Simulation summary

We ran hybrid DFT (HSE06) on Y2C in R-3m and found that its elastic constant C13 is 25.05 GPa, its elastic constant C33 is 117.6 GPa, its elastic constant C44 is 18.65 GPa, its polycrystalline Poisson's ratio ν (Hill average) is 0.274, its polycrystalline longitudinal sound velocity is 5.092 km s⁻¹ and its transverse wave speed cT in a polycrystalline solid is 2.842 km s⁻¹.
When CsGeSb in P63mc is calculated with DFT (r2SCAN), the elastic constant C13 is 14.58 GPa, the elastic constant C33 is 50.08 GPa, the elastic constant C44 is 17.04 GPa, the polycrystalline Poisson's ratio ν (Hill average) is 0.239, the polycrystalline longitudinal sound velocity is 3.170 km s⁻¹ and the transverse wave speed cT in a polycrystalline solid is 1.856 km s⁻¹.
We ran DFT-LDA on BaCdO2 in #123 and found that its elastic constant C13 is 61.12 GPa, its elastic constant C33 is 193.1 GPa, its elastic constant C44 is 42.23 GPa, its polycrystalline Poisson's ratio ν (Hill average) is 0.320, its polycrystalline longitudinal sound velocity is 4.758 km s⁻¹ and its transverse wave speed cT in a polycrystalline solid is 2.446 km s⁻¹.
When scandium monoselenide in #194 is calculated with r2SCAN+rVV10, the elastic constant C13 is 73.84 GPa, the elastic constant C33 is 161.3 GPa, the elastic constant C44 is 77.85 GPa, the polycrystalline Poisson's ratio ν (Hill average) is 0.250, the polycrystalline longitudinal sound velocity is 5.675 km s⁻¹ and the transverse wave speed cT in a polycrystalline solid is 3.278 km s⁻¹.